SiOF₂ (P2₁) / r²SCAN+rVV10 / n(Si 3p) per atom summed over filled states: 0.8 / DOS-weighted average of E − E_VBM over occupied Si 3p states: -3.85 eV / n(O 2p) per atom summed over filled states: 5.2 / DOS-weighted average of E − E_VBM over occupied O 2p states: -2.08 eV / n(F 2p) per atom summed over filled states: 5.6 / DOS-weighted average of E − E_VBM over occupied F 2p states: -2.64 eV
BiCuOS (C222₁) / r2SCAN / n(Bi 6s) per atom summed over filled states: 1.8 / DOS-weighted average of E − E_VBM over occupied Bi 6s states: -9.85 eV / n(Bi 6p) per atom summed over filled states: 1.5 / DOS-weighted average of E − E_VBM over occupied Bi 6p states: -4.72 eV / n(Cu 3d) per atom summed over filled states: 9.7 / DOS-weighted average of E − E_VBM over occupied Cu 3d states: -2.06 eV
SrCa3Ni (Pm-3m) / r2SCAN / n(Ni 3d) per atom summed over filled states: 9.2 / barycentre of the filled part of the Ni 3d band referenced to the Fermi energy: -1.49 eV
Li7Sn2 (Cmmm) / r2SCAN / n(Sn 5s) per atom summed over filled states: 1.5 / barycentre of the filled part of the Sn 5s band referenced to the Fermi energy: -7.21 eV / n(Sn 5p) per atom summed over filled states: 4.1 / barycentre of the filled part of the Sn 5p band referenced to the Fermi energy: -1.80 eV